First-principles data

According to DFT-PBEsol, Ca2Ni2Zn (Immm) (remark: without LO-TO splitting) has a top zone-centre optical mode of 222 cm^-1.
At the DFT-r2SCAN level, the Ta_Sc defect in ScTi₂InC (P2/m) (sublattice concentration 1/6) shows a length of lattice vector a of 4.256 Å, a b lattice parameter of 4.256 Å, a unit-cell parameter c of 4.442 Å, an average distance from the impurity site to the 2 nearest atoms of 2.206 Å and a relative change in volume per atom of -0.961 %.
At the DFT-r2SCAN level, the Ca_Ag defect in chalcopyrite AgGaS₂ (I4̄2d) (sublattice concentration 1/8) shows a length of lattice vector a of 5.815 Å, a unit-cell parameter c of 10.50 Å, an average distance from the impurity site to the 4 nearest atoms of 2.706 Å and a relative change in volume per atom of 3.243 %.
At the MACE-MPA-0 (machine-learned potential) level, a vanadium-on-Mn substitution in TaMnCo₂ (Fm3̄m) (sublattice concentration 1/8) shows an energy of substitution of 0.36 eV.
According to DFT-PBEsol, Sc₃IrRh₂Sn₃(101̄0) (P6̄2m) (6.4 Å thick) has a surface formation energy of 1.60 J/m².
At the B3LYP level, NaLiN6 (P2/m) shows a theoretical electronic band gap of 5.48 eV.
According to AM05, BaSr₂InGaSn₂ (Imm2) has a N(E) within ~0.4 eV of EF of 0.392 states/eV per atom.
At the HSEsol level, AgHgSI(010) (P2₁2₁2₁) (11.3 Å thick) shows a theoretical electronic band gap of 2.69 eV.
At the MS-B86bl level, the Cl_Se defect in Ba₂SeTe (Pmmn) (sublattice concentration 1/8) (remark: doubtful: it includes the strain energy of another functional's geometry) shows an energy of substitution of 0.38 eV.
At the DFT-HSE06 level, BaCaZnBi2 (Cmc21) shows a theoretical smallest direct gap of 0.467 eV.
At the DFT-PBEsol level, CsRbCdPb (Ama2) shows an alloy formation enthalpy from the Cmcm parent compounds Cs₂CdPb and Rb₂CdPb of 1.926 meV atom⁻¹.
According to HSE12s, Y₃AlSe₂(001) (Immm) (19.0 Å thick) (remark: doubtful) has a workfunction of 2.69 eV.
At the r2SCAN+rVV10 level, the (100) surface of RbIO2F2 (Pca21) (12.7 Å film) shows an ionization energy of 6.49 eV.
At the rev-vdW-DF2 level, the As_S defect (site 1 of 3) in Hf₂S₃Se (P3m1) (sublattice concentration 1/12) (remark: doubtful) shows a M_tot per cell of 0.292 μ_B and a largest atomic spin magnetic moment of 0.070 μ_B.
At the DFT-r2SCAN level, the Si_Pd defect (site 1 of 2) in TiAl3-type TaPd₃ (sublattice concentration 1/27) shows an energy of substitution of 0.27 eV.
At the DFT-r2SCAN level, Zr₇TaC₄N₄ (Pm) shows an E_form of -1.32 eV atom⁻¹.
According to DFT-r2SCAN, Sr₂ZnPBi(110) (Cmc2₁) (8.5 Å thick) has a theoretical electronic band gap of 0.71 eV.
At the DFT-HSE06 level, half-Heusler ThRhSb(110) (11.7 Å thick) shows an ionization energy of 3.71 eV.
According to DFT-r2SCAN, the Cl_S defect (next to 2 Mo and 1 W) in a sheet of WMoS₂Se₂ (sublattice concentration 1/12) has a length of lattice vector a of 3.262 Å, a b lattice parameter of 5.650 Å, a thickness excluding van der Waals radii of 3.294 Å, an average distance from the impurity site to the 3 nearest atoms of 2.512 Å and a ΔA_atom/A_atom of 0.757 %.
According to DFT-r2SCAN, LaFe (R3̄m) (remark: doubtful: it relaxed to a cell whose proportions differ from the given one's by over 8%) has a N(E) within ~0.2 eV of EF of 1.048 states/eV per atom, a mean carrier speed at the Fermi energy of 2.290 10⁵ m/s, a spin polarization around the Fermi energy of -36.25 %, a Hill shear modulus of 10.94 GPa, a Hill Young's modulus EH of 27.59 GPa and a C11 of 45.15 GPa.
At the MS-B86bl level, SrBeAsH (P3m1) shows a harmonic average of the effective mass of holes over crystal directions of 1.967 m_0.
At the r2SCAN+D3(BJ) level, an atomically thin sheet of Bi₂Sb₃GaTe₉ (Cm) (1-layer-thick film) shows an E_form of -0.11 eV atom⁻¹.
At the DFT-HSE06 level, WPtCu (P4/nmm) shows a N(E) within ~0.2 eV of EF of 0.354 states/eV per atom.
According to DFT-r2SCAN, Pt substituting for Au (next to 6 Au, 6 La and 2 Sr) in SrLa5Au6 (C2/m) (1 in 18) has an energy of substitution of -0.55 eV.
According to rev-vdW-DF2, Bi8Se5STe6 (Pm) has an E_form of -0.33 eV atom⁻¹.
According to vdW-DF2, AuZn₅(101̄0) (P6̄2m) (4.1 Å thick) has a N(E) within ~0.2 eV of EF of 0.383 states/eV per atom.
At the r2SCAN+rVV10 level, In substituting for Mg (site 2 of 2) in Mg2CdZn3Te6 (P1) (1 in 4) (remark: doubtful) shows a M_tot per cell of 0.331 μ_B and a largest atomic spin magnetic moment of 0.078 μ_B.
At the DFT (LDA) level, NbTi₂Te₆ (C2/m) shows a theoretical electronic band gap of 0.00 eV.
According to DFT-PBEsol, the S_O defect in NiO (R3̄m) (sublattice concentration 1/14) has a length of lattice vector a of 2.953 Å, a unit-cell parameter c of 7.167 Å, an average distance from the impurity site to the 6 nearest atoms of 2.170 Å and a relative change in volume per atom of 3.182 %.
At the PET-OMat-S (machine-learned potential) level, Cd₄PdPtCu₆ (R3̄m) shows a C44 of 31.54 GPa, a maximum zone-centre phonon frequency ω_max of the modelled cell of 286.1 cm^-1, a polycrystalline Poisson's ratio ν (Hill average) of 0.351, a longitudinal acoustic velocity (polycrystalline average) of 3.985 km/s, a polycrystalline transverse sound velocity of 1.911 km/s and an elastic-constant Debye temperature TD of 256.0 K.
According to PET-OMAD-S (machine-learned potential), a neutral Sn vacancy in Sn2Se3 (R-3m) (35-atom cell, Sn-rich) (remark: doubtful: it includes the strain energy of another functional's geometry) has a formation energy E_f of 1.85 eV.
According to DFT-HSE06, the neutral v_Mo defect in Ta₂Mo (I4/mmm) (in the tantalum-rich limit, using a cell of 27 atoms) (remark: doubtful: it includes the strain energy of another functional's geometry) has a formation energy E_f of 2.50 eV.